Simulation summary

We ran DFT-PBE on substitutional Si on the Al site (5-fold site) in tetragonal LaAgAl3 in No. 107 (sublattice concentration 1/27) (remark: doubtful) and found that its substitution energy E_sub is -0.14 eV.
We ran MACE-MPA-0+D3(BJ) (machine-learned potential) on substitutional Cl on the O site in monoclinic LiCuAg6O4 in No. 5 (sublattice concentration 1/8) and found that its substitution energy E_sub is 0.96 eV.
When P substituting for Si (site 4 of 9) in GeSi9 in R3m (1 in 36) is calculated with DFT (LDA) (remark: doubtful: it includes the strain energy of another functional's geometry), the substitution energy E_sub is 0.12 eV.
When substitutional Sb on the Si site in 3C-silicon carbide (sublattice concentration 1/27) is calculated with PW91 (remark: doubtful: it includes the strain energy of another functional's geometry), the substitution energy E_sub is 4.39 eV.
We ran MACE-MPA-0 (machine-learned potential) on substitutional Fe on the Mo site in hexagonal TiMoS4 in No. 187 (sublattice concentration 1/4) (remark: doubtful: it includes the strain energy of another functional's geometry) and found that its substitution energy E_sub is 2.25 eV.
We ran DFT (LDA) on Sb substituting for Te in trigonal Te in P3121 (1 in 27) (remark: doubtful: it includes the strain energy of another functional's geometry) and found that its substitution energy E_sub is -0.13 eV.
When Hg substituting for Al (next to 2 As and 2 P) in Al4PAs3 in Amm2 (1 in 32) is calculated with DFT-PBE (remark: doubtful: it includes the strain energy of another functional's geometry), the substitution energy E_sub is 1.78 eV.
When substitutional Te on the Se site in cubic copper vanadium selenide in No. 215 (sublattice concentration 1/16) is calculated with DFT-PBEsol, the substitution energy E_sub is 0.54 eV.
When substitutional Mg on the Ag site in rhombohedral Y2CoAgSb2 in No. 160 (sublattice concentration 1/4) is calculated with PET-OMAD-S (machine-learned potential), the substitution energy E_sub is 1.12 eV.
When substitutional B on the C site in rhombohedral CaCdC2O6 in No. 148 (sublattice concentration 1/8) is calculated with DFT-PBEsol, the substitution energy E_sub is -0.64 eV.
When substitutional Fe on the Ni site in trigonal NiTeSe in No. 156 (sublattice concentration 1/9) is calculated with r2SCAN+rVV10, the substitution energy E_sub is 0.59 eV.
We ran DFT (LDA) on substitutional Pt on the Au site in Cu3Au-type AuAg3 (sublattice concentration 1/8) (remark: doubtful: it includes the strain energy of another functional's geometry) and found that its substitution energy E_sub is 0.16 eV.
When Sb substituting for As (site 2 of 2) in In5P3As2 in Cm (1 in 6) is calculated with PET-MAD-S 1.6 (machine-learned potential), the substitution energy E_sub is 0.59 eV.
We ran DFT-PBEsol on substitutional Zn on the Al site in monoclinic MoAlB in No. 15 (sublattice concentration 1/10) and found that its substitution energy E_sub is 0.36 eV.
We ran revPBE on substitutional Ag on the Zn site in rhombohedral zinc silicon arsenide in No. 160 (sublattice concentration 1/7) (remark: doubtful: it includes the strain energy of another functional's geometry) and found that its substitution energy E_sub is 1.37 eV.
When substitutional I on the S site (3-fold site) in rhombohedral antimony sulfide in No. 166 (sublattice concentration 1/21) is calculated with PBE+D3(BJ), the substitution energy E_sub is 0.38 eV.
When Sn substituting for Mg in Mg4Ag3Au in Im-3m (1 in 16) is calculated with PET-MAD-S 1.6 (machine-learned potential), the substitution energy E_sub is 0.66 eV.
We ran DFT-PBE on substitutional Te on the S site (site 2 of 5) in rhombohedral MgCd2Zn2S5 in No. 160 (sublattice concentration 1/20) and found that its substitution energy E_sub is 1.55 eV.
When substitutional Bi on the Sn site in trigonal SnSi2Ge3 in No. 156 (sublattice concentration 1/4) is calculated with DFT-PBE, the substitution energy E_sub is 0.80 eV.
When Te substituting for S in CdZnSSe in P3m1 (1 in 9) is calculated with DFT-PBEsol, the substitution energy E_sub is 0.51 eV.
We ran PET-OMat-S (machine-learned potential) on substitutional Te on the Sb site in triclinic In4P2AsSb in No. 1 (sublattice concentration 1/4) and found that its substitution energy E_sub is -0.53 eV.
We ran DFT-r2SCAN on substitutional Sb on the Ge site in scheelite-type hafnium germanate (sublattice concentration 1/4) (remark: doubtful: it includes the strain energy of another functional's geometry) and found that its substitution energy E_sub is 2.96 eV.
We ran PBE+D3(BJ) on Bi substituting for Sn in SnP in P-3m1 (1 in 18) and found that its substitution energy E_sub is 0.61 eV.
We ran DFT-PBEsol on substitutional N on the O site in xenotime yttrium orthophosphate (sublattice concentration 1/24) and found that its substitution energy E_sub is 5.29 eV.
When substitutional Ni on the Rh site in C16 Zr2Rh (sublattice concentration 1/8) is calculated with DFT-PBEsol, the substitution energy E_sub is 0.64 eV.
When substitutional As on the S site in cubic zinc sulphide (sublattice concentration 1/16) is calculated with PBE+D3(BJ) (remark: doubtful: it includes the strain energy of another functional's geometry), the substitution energy E_sub is 2.94 eV.
When substitutional Cl on the S site (site 1 of 4) in hexagonal W3ZrS8 in No. 187 (sublattice concentration 1/24) is calculated with optB88-vdW (remark: doubtful: it includes the strain energy of another functional's geometry), the substitution energy E_sub is 1.29 eV.
When Mo substituting for Nb (3-fold site) in Ta2Nb2C3 in R3m (1 in 8) is calculated with PET-OMat-S (machine-learned potential), the substitution energy E_sub is 0.65 eV.
We ran rVV10 on substitutional Bi on the Te site (site 3 of 8) in monoclinic ZrMo3Te8 in No. 6 (sublattice concentration 1/16) and found that its substitution energy E_sub is 0.55 eV.
We ran PET-OMat-S (machine-learned potential) on Ge substituting for Sb (site 1 of 5) in Ga2Al3Sb5 in Cm (1 in 15) and found that its substitution energy E_sub is 0.46 eV.
When substitutional N on the O site (next to 1 W) in orthorhombic K2TiWO6 in No. 38 (sublattice concentration 1/18) is calculated with DFT-r2SCAN (remark: doubtful: it includes the strain energy of another functional's geometry), the substitution energy E_sub is 4.46 eV.
We ran DFT-PBEsol on substitutional As on the P site in orthorhombic aluminium phosphide in No. 44 (-1% biaxial strain in the (110) plane, 1/16 doping) and found that its substitution energy E_sub is 0.37 eV.